Computed values

r²SCAN+U run on La2MnVO6 in P21/c, (10-1) surface, ending in O over O and O finished: specific surface energy = 1.2 J m⁻²
r2SCAN run on D019 Fe₃Ge in P6₃/mmc, no. 194, (101̄1)-oriented surface, top layer 2 Fe, then FeGe finished: specific surface energy = 1.9 J m⁻²
r2SCAN run on HfV₂ in I4₁22, no. 98, (001)-oriented surface, top layer half a plane of V, then Hf finished: specific surface energy = 2.1 J m⁻²
r2SCAN run on GeSi₃O₈ in P3₂21, no. 154, (101̄0)-oriented surface, top layer half a plane of Si, then 2 O finished: specific surface energy = 1.0 J m⁻²
r2SCAN run on Rb₂CrO₄ in Pnma, no. 62, (010)-oriented surface, top layer O, then Rb₂CrO₂ finished: specific surface energy = 0.3 J m⁻²
r2SCAN run on NaNpO₂(CO₃) in Pmn2₁, no. 31, (110)-oriented surface, top layer O, then half a plane of Np₂O₄, C, O and O finished: specific surface energy = 0.5 J m⁻²
r2SCAN run on MgHfRhIr in F4̄3m, no. 216, (110)-oriented surface, top layer MgHfRhIr, then MgHfRhIr finished: specific surface energy = 2.1 J m⁻²
r2SCAN run on ZnB₂O₄ in C2/c, no. 15, (110)-oriented surface, top layer O, then B finished: specific surface energy = 0.6 J m⁻²
r2SCAN run on EuPdCd in Pnma, (210) surface, ending in Pd over Eu finished: specific surface energy = 0.8 J m⁻²
r²SCAN+U run on Na₄CoO₄ in P1̄, no. 2, (101)-oriented surface, top layer Na, then NaO finished: specific surface energy = 0.6 J m⁻²
r²SCAN+rVV10 run on SrMg₂As₂ in P3̄m1, no. 164, (101̄2)-oriented surface, top layer As, then Mg finished: specific surface energy = 0.9 J m⁻²
r2SCAN run on Pr₅GeSi₂ in I4/mcm, no. 140, (101)-oriented surface, top layer half a plane of Pr, then Pr and Si finished: specific surface energy = 1.0 J m⁻²
r2SCAN run on Cu₂FeSiS₄ in Pmn2₁, no. 31, (120)-oriented surface, top layer CuS, then SiS and CuS finished: specific surface energy = 0.5 J m⁻²
r2SCAN run on C15 GdFe₂, (111)-oriented surface, top layer half a plane of Fe, then Gd finished: specific surface energy = 1.5 J m⁻²
r2SCAN run on SrAgSF in P4/nmm, (101) surface, ending in S over AgF finished: specific surface energy = 0.7 J m⁻²
r2SCAN run on NbCoP in Pnma, (001) surface, ending in Nb over P finished: specific surface energy = 2.6 J m⁻²
r2SCAN run on Ba2Nb6O15(TeO3)2 in C2/m, (111) surface, ending in O over O, Te, O, Ba and O finished: specific surface energy = 0.7 J m⁻²
r2SCAN run on HoRh2Si2 in I4/mmm, (001) surface, ending in half a plane of Ho over Si finished: specific surface energy = 1.8 J m⁻²
r²SCAN+rVV10 run on In₂TeS₄ in I4/m, no. 87, (110)-oriented surface, top layer half a plane of Te, then S finished: specific surface energy = 0.4 J m⁻²
r2SCAN run on BaSe₂O₅ in P2₁/c, no. 14, (011)-oriented surface, top layer half a plane of O, then Se, O, O, Se, half a plane of O and O finished: specific surface energy = 0.3 J m⁻²
r2SCAN run on LaIn3 in Pm-3m, (110) surface, ending in half a plane of In over LaIn finished: specific surface energy = 0.9 J m⁻²
r2SCAN run on tetragonal TiSnO₃, (110)-oriented surface, top layer half a plane of O, then TiSnO finished: specific surface energy = 0.8 J m⁻²
r²SCAN+rVV10 run on cubic BaCl₂ in Fm3̄m, no. 225, (110)-oriented surface, top layer half a plane of BaCl₂, then BaCl₂ finished: specific surface energy = 0.4 J m⁻²
r2SCAN run on Sr₂Fe₃O₃Se₂ in Pbam, no. 55, (100)-oriented surface, top layer Fe, then O finished: specific surface energy = 0.9 J m⁻²